Simulation summary

| formula | symmetry | case | theory | perpendicular strain ε⊥ along the (0001) normal [%] |
|---|---|---|---|---|
| BiI₆KMg | P312 | +1.5% (0001) biaxial strain | hybrid DFT (HSE06) | -1.919 |
| Fe7Ni2 | P-3m1 | +3.6% biaxial strain in the (0001) plane | DFT (PBEsol) | -1.777 |
| ordered Be₂ZnSe₂.₅Te₀.₅ | P3m1 | -0.5% (0001) biaxial strain | hybrid DFT (HSE06) | 0.206 |
| CdPb₃SnTe₅ | R3m | +1.6% (0001) biaxial strain | DFT (r2SCAN) | -1.651 |
| Al₄As₃In₂P₃ | P3m1 | -0.75% (0001) biaxial strain | hybrid DFT (HSE06) | 0.399 |
| C14 Cr₂Ti | P6₃/mmc | -3% (0001) biaxial strain | DFT (r2SCAN) | 3.456 |
| LaIrSbO6 | P312 | -4.5% biaxial strain in the (0001) plane | DFT (r2SCAN) | 5.871 |
| Ge₃Mg₄Se₅Te₂ | R3m | -3% (0001) biaxial strain | hybrid DFT (HSE06) | 2.204 |